Task: estimate the rev-vdW-DF2 result for CH2 on CH3/Ru(10-15) at a precoverage of 7.4 CH3/nm² (cell cross-section 1.35 nm^2).
Answer: net Bader charge on the adsorbate -0.45 e, work function change on adsorption 0.06 eV and highest harmonic wavenumber of the adsorbate 2942 cm-1

Task: estimate the r2SCAN+rVV10 result for SF6 adsorbate on a bare β-Si3N4(0001) slab (adsorbed without dissociation, 0.67/nm²) (remark: the surface is metastable, as it has a lower form; at best metastable, as a reacted form is lower in r2SCAN+rVV10).
Answer: net Bader charge on the adsorbate -0.04 e and vacuum level shift on adsorption -0.74 eV

Q: What does rev-vdW-DF2 give for HCOOH on Ir(211) with 1.6 hfac nm⁻² preadsorbed (1.82 nm² cell, hfac: hexafluoroacetylacetonate)?
A: The net Bader charge on the adsorbate is 0.06 e, the work function change on adsorption is -0.31 eV and the highest harmonic wavenumber of the adsorbate is 3049 cm-1.

Q: What does r2SCAN+rVV10 give for H2O2 adsorbed on bare Ni(111) (coverage 1.20 per nm², intact) (remark: at best metastable, as a reacted form is lower in r2SCAN+rVV10)?
A: The net Bader charge on the adsorbate is -0.05 e, the work function change on adsorption is -0.04 eV and the magnitude of the adsorbate's Hirshfeld spin moment is 0.02 μB.

Task: estimate the r2SCAN+rVV10 result for MoO2Cl2 on the unpassivated, W-terminated (0001) surface of WC (adsorbed without dissociation, 1.14/nm²) (remark: partly dissociated, with a bond stretched by over 18%; at best metastable, as a reacted form is lower in r2SCAN+rVV10).
Answer: net Bader charge on the adsorbate -1.72 e and work function change on adsorption -0.29 eV

Q: What does r2SCAN+rVV10 give for HNMe2 adsorbed on α-cristobalite SiO2(101) with 4.9 NH2 per nm² (adsorbed without dissociation, 0.61/nm²) (remark: the surface is metastable, as it has a lower form)?
A: The net Bader charge on the adsorbate is 0.02 e and the vacuum level shift on adsorption is 0.03 eV.

Q: What does rev-vdW-DF2 give for SiH4 adsorbed on Si-terminated tetragonal WSi2(112) precovered with 8.0 Cl per nm² (1.24 nm² cell) (remark: the surface itself rearranges; the layer rearranges into a lower form than its reference; may include a further rebuilding of the surface)?
A: The net Bader charge on the adsorbate is 0.01 e, the work function change on adsorption is -0.01 eV and the highest harmonic wavenumber of the adsorbate is 2177 cm-1.

Task: estimate the rev-vdW-DF2 result for Al/Ru-terminated RuAl(110) with adsorbed CH3CH2CH2C.
Answer: net Bader charge on the adsorbate -0.60 e, work function change on adsorption (one adsorbate per 1.01 nm²) -0.55 eV and highest harmonic wavenumber of the adsorbate 3006 cm-1

Q: What does rev-vdW-DF2 give for Al(CH3)2 adsorbed on Al/Cu-terminated θ-CuAl2(101)?
A: The net Bader charge on the adsorbate is 0.48 e, the work function change on adsorption (one adsorbate per 1.41 nm²) is -0.03 eV and the highest harmonic wavenumber of the adsorbate is 3000 cm-1.

Task: estimate the r2SCAN+rVV10 result for GaN(0001) with three Cl for every four top Ga atoms and adsorbed HBr (adsorbed without dissociation, 0.95/nm²) (remark: the slab has an unscreened polarization field).
Answer: net Bader charge on the adsorbate 0.00 e and vacuum level shift on adsorption 0.25 eV

Q: What does rev-vdW-DF2 give for CH3C(C)CH2* on Al-terminated D0₂₃ (tI16) ZrAl3(110)?
A: The net Bader charge on the adsorbate is -2.20 e, the work function change on adsorption (one adsorbate per 1.47 nm²) is -0.14 eV and the highest harmonic wavenumber of the adsorbate is 3005 cm-1.

Task: estimate the rev-vdW-DF2 result for RuCl4 adsorbed on Ru/Si-terminated CsCl-type RuSi(110) precovered with 16.5 Ru per nm² (cell cross-section 0.97 nm^2) (remark: the program warned about an electronic state; an adsorbed state may be short-lived; it may split as it lands).
Answer: net Bader charge on the adsorbate -1.20 e, work function change on adsorption -0.30 eV and highest harmonic wavenumber of the adsorbate 247 cm-1

Q: What does rev-vdW-DF2 give for Al(CH3)2 on the Al/Sc-terminated (111) surface of Al3Sc at an initial N(CH3)2 coverage of 4.3 nm⁻² (cell cross-section 1.16 nm^2)?
A: The net Bader charge on the adsorbate is 0.32 e, the work function change on adsorption is 0.08 eV and the highest harmonic wavenumber of the adsorbate is 3044 cm-1.

Task: estimate the r2SCAN+rVV10 result for OH on clean Nb(110) (adsorbed without dissociation, 0.81/nm²).
Answer: net Bader charge on the adsorbate -0.73 e, work function change on adsorption -0.36 eV and magnitude of the adsorbate's Hirshfeld spin moment 0.00 μB

Q: What does r2SCAN+rVV10 give for Cl2 on hydroxyl-covered β-Ga2O3(010), terminal OH density 5.8 nm⁻², bridging OH density 5.8 nm⁻² (adsorbed without dissociation, 0.73/nm²)?
A: The net Bader charge on the adsorbate is -0.24 e and the vacuum level shift on adsorption is 0.32 eV.

Q: What does rev-vdW-DF2 give for atomic Cl adsorbed on Ni/Si-terminated NiSi(111) precovered with 1.3 iPr-amd per nm² (1.54 nm² cell, iPr-amd: N,N'-diisopropylacetamidinate)?
A: The net Bader charge on the adsorbate is -0.75 e, the work function change on adsorption is 0.12 eV and the highest harmonic wavenumber of the adsorbate is 300 cm-1.

Q: What does rev-vdW-DF2 give for SiH2CH3* on Si-terminated Mo3Si(110) precovered by PF3* at 3.7 nm⁻² (cell cross-section 1.35 nm^2) (remark: the layer rearranges into a higher form than its reference, and a lower one may exist)?
A: The net Bader charge on the adsorbate is -0.13 e, the work function change on adsorption is -0.43 eV and the highest harmonic wavenumber of the adsorbate is 3046 cm-1.

Q: What does rev-vdW-DF2 give for CH3CH2OH on CO/Mo(110) at a precoverage of 10.7 CO/nm² (cell cross-section 1.12 nm^2)?
A: The net Bader charge on the adsorbate is 0.12 e, the work function change on adsorption is -0.64 eV and the highest harmonic wavenumber of the adsorbate is 3439 cm-1.

Task: estimate the r2SCAN+rVV10 result for B2H6 on the chlorinated monoclinic HfO2 (-111) surface (Cl: 2.3 terminal, 6.9 bridging per nm²) (adsorbed without dissociation, 0.76/nm²).
Answer: net Bader charge on the adsorbate 0.00 e and vacuum level shift on adsorption -0.03 eV

Task: estimate the r2SCAN+rVV10 result for WF6 adsorbed on fluorinated hexagonal La2O3(0001), with 15.0 F per nm² (coverage 0.83 per nm², intact) (remark: one of several forms of this termination; the surface is metastable, as it has a lower form).
Answer: net Bader charge on the adsorbate -0.13 e and vacuum level shift on adsorption 0.33 eV

Q: What does rev-vdW-DF2 give for SiH2I2 adsorbed on Si-terminated CoSi2(111) precovered with 2.7 Me-amd per nm² (1.49 nm² cell, Me-amd: N,N'-dimethylacetamidinate) (remark: the layer has a lower arrangement that the search missed)?
A: The net Bader charge on the adsorbate is -0.19 e, the work function change on adsorption is 0.64 eV and the highest harmonic wavenumber of the adsorbate is 2126 cm-1.

Q: What does rev-vdW-DF2 give for SiH2Cl on Si-terminated NiSi2(111) with 8.7 Cl atoms per nm² preadsorbed (cell cross-section 1.15 nm^2) (remark: the surface itself rearranges; the layer rearranges into a higher form than its reference, and a lower one may exist)?
A: The net Bader charge on the adsorbate is 0.18 e, the work function change on adsorption is -0.11 eV and the highest harmonic wavenumber of the adsorbate is 2239 cm-1.

Q: What does r2SCAN+rVV10 give for O2 on fluorinated m-ZrO2(001) (7.5 bridging F/nm²) (adsorbed without dissociation, 0.93/nm²)?
A: The net Bader charge on the adsorbate is 0.01 e, the vacuum level shift on adsorption is -0.22 eV and the magnitude of the adsorbate's Hirshfeld spin moment is 1.95 μB.

Q: What does r2SCAN+rVV10 give for SiH2(NHtBu)2 adsorbed on fluorinated bixbyite In2O3(111), with 3.4 bridging F per nm² (coverage 0.56 per nm², intact) (remark: at best metastable, as a reacted form is lower in r2SCAN+rVV10)?
A: The net Bader charge on the adsorbate is 0.38 e and the vacuum level shift on adsorption is -0.64 eV.

Task: estimate the r2SCAN+rVV10 result for NH2 adsorbed on bare TaC(100) (coverage 0.78 per nm², intact).
Answer: net Bader charge on the adsorbate -0.53 e, work function change on adsorption -0.15 eV and magnitude of the adsorbate's Hirshfeld spin moment 0.00 μB

Q: What does rev-vdW-DF2 give for H atom adsorbed on Rh(211) at a H precoverage of 11.2 nm⁻² (cell cross-section 1.78 nm^2)?
A: The net Bader charge on the adsorbate is -0.09 e, the work function change on adsorption is -0.01 eV and the highest harmonic wavenumber of the adsorbate is 1381 cm-1.

Task: estimate the rev-vdW-DF2 result for Si2Cl6* on Co/Si-terminated CoSi(100) with Si* preadsorbed at 13.7 nm⁻² (cell cross-section 1.17 nm^2).
Answer: net Bader charge on the adsorbate -0.08 e, work function change on adsorption -0.05 eV and highest harmonic wavenumber of the adsorbate 582 cm-1

Task: estimate the rev-vdW-DF2 result for W(CH3)(CH) adsorbed on W(110).
Answer: net Bader charge on the adsorbate -1.05 e, work function change on adsorption (one adsorbate per 1.14 nm²) -0.68 eV and highest harmonic wavenumber of the adsorbate 2960 cm-1